optB88-vdW//rev-vdW-DF2 gives dissociation of adsorbed SiHOC(CH3)(CHC(CH3)(O)) into acac* and SiH* on Ru(10-11) (acac: acetylacetonate) (remark: the same calculation in rev-vdW-DF2 missed its lab check) a reaction barrier measured from the adsorbed reactant of 0.39 eV.

rev-vdW-DF2 predicts that Al(N(CH3)2)(ads) → Al(ads) + N(CH3)2(ads) on Mo(111) (remark: this method missed its lab check) has a reaction barrier measured from the adsorbed reactant of 0.41 eV.